DFT results

## RuIrSi₂ (No. 8)
r2SCAN results
stiffness coefficient c11: 503 GPa
stiffness coefficient c12: 170 GPa
stiffness coefficient c13: 251 GPa
stiffness coefficient c22: 441 GPa
stiffness coefficient c23: 116 GPa
stiffness coefficient c33: 402 GPa

## C₄H₈N₂O₃ (No. 4)
r2SCAN+rVV10 results
stiffness coefficient c46: 1.2 GPa

## C₄H₁₄CdCl₄N₂ (No. 14)
r2SCAN+rVV10 results
stiffness coefficient c44: 10.3 GPa
stiffness coefficient c55: 11.3 GPa
stiffness coefficient c66: 7.0 GPa
stiffness coefficient c15: -6.5 GPa
stiffness coefficient c25: -0.2 GPa
stiffness coefficient c35: -0.9 GPa

## NbFeB₃ (No. 63)
r2SCAN results
stiffness coefficient c11: 448 GPa
stiffness coefficient c12: 130 GPa
stiffness coefficient c13: 141 GPa
stiffness coefficient c22: 541 GPa
stiffness coefficient c23: 88.8 GPa
stiffness coefficient c33: 588 GPa

## helvine (Be₃Mn₄Si₃O₁₂S)
r2SCAN+U results
stiffness coefficient c11: 171 GPa
stiffness coefficient c12: 95.5 GPa
stiffness coefficient c44: 55.0 GPa

## LaNiAs (No. 109)
r2SCAN results
stiffness coefficient c11: 168 GPa
stiffness coefficient c12: 57.5 GPa
stiffness coefficient c13: 75.3 GPa
stiffness coefficient c33: 176 GPa
stiffness coefficient c44: 38.9 GPa
stiffness coefficient c66: 47.1 GPa

## Sc₂Pt₃In (No. 164)
r2SCAN results
stiffness coefficient c11: 226 GPa
stiffness coefficient c12: 125 GPa
stiffness coefficient c13: 109 GPa
stiffness coefficient c33: 232 GPa
stiffness coefficient c44: 26.0 GPa
stiffness coefficient c14: 21.7 GPa

## Zr₂Zn₂Sn (No. 65)
r2SCAN results
stiffness coefficient c44: 45.5 GPa
stiffness coefficient c55: 81.7 GPa
stiffness coefficient c66: 85.3 GPa